Calculated properties

## AgGaO2 in I-42d, uniaxial strain ε = -2.4% along [110]
v2-sregTM results
remark: doubtful: the gap is so narrow that the bands may be crossed or inverted
theoretical band-gap energy: 0.13 eV
observed: unstrained AgGaO2 (β, cristobalite type): band gap = 2.18 eV

## Li2AlBSe4 in I-4
r2SCAN meta-GGA results
volume per atom: 20.6 A^3/atom

## YSc2AlN4 in R-3m, P = 6 GPa
DFT (PBEsol) results
volume per atom: 10.9 A^3/atom

## YMn2Pb2 in I4/mmm
PET-OMat-S (machine-learned potential) results
remark: not the ground state
lowest zone-center optical phonon frequency (negative if imaginary): 49.35 cm^-1

## Zn3Al in Imm2
HSE06 hybrid DFT results
theoretical band-gap energy: 0.00 eV

## Ti3MoNi2 in P4/mmm
WC results
remark: doubtful: it includes the strain energy of another functional's geometry
formation energy per atom: -0.31 eV atom⁻¹

## TaNiCo4 in F-43m
WC results
D(E) averaged from about 0.2 eV below to about 0.2 eV above EF: 1.745 states/eV per atom
near-EF spin polarization: -66.27 %
maximum spin magnetic moment on a single atom: 1.054 μ_B

## V2Mn3Al in Cmmm, +1.6% strain along [100], no Poisson relaxation
PET-OMat-S (machine-learned potential) results
lowest zone-center optical phonon frequency (negative if imaginary): 170.7 cm^-1

## La2HfZrO7 in Cm
DFT (PBEsol) results
remark: doubtful
hole eff. mass (directional harmonic avg.): 1.674 m0

## Si3Ge7 in R3m
PET-OMAD-S (machine-learned potential) results
Hill shear modulus: 43.02 GPa
Young's modulus (Voigt–Reuss–Hill average): 107.3 GPa
elastic tensor component C11: 135.1 GPa
elastic tensor component C12: 43.11 GPa
elastic tensor component C13: 34.54 GPa
elastic tensor component C33: 142.2 GPa

## ordered W0.5Mo0.5Co in Cmmm
vdW-DF2 results
remark: doubtful
mean Fermi velocity ⟨vF⟩: 3.992 10⁵ m/s

## V4GaSn in P4/mmm
r2SCAN meta-GGA results
volume per atom: 14.7 A^3/atom

## V2NSb in P63/mmc
DFT (PBEsol) results
theoretical band-gap energy: 0.00 eV

## Al6PSb5 in P3m1
PET-MAD-S 1.6 (machine-learned potential) results
Hill shear modulus: 29.45 GPa
Young's modulus (Voigt–Reuss–Hill average): 75.04 GPa
elastic tensor component C11: 96.51 GPa
elastic tensor component C12: 38.47 GPa
elastic tensor component C13: 27.97 GPa
elastic tensor component C33: 116.8 GPa

## MgHfPd in P4/nmm
r2SCAN meta-GGA results
lowest zone-center optical phonon frequency (negative if imaginary): 89.46 cm^-1

## V3Te2 in I4/mmm
r2SCAN+rVV10 results
volume per atom: 19.2 A^3/atom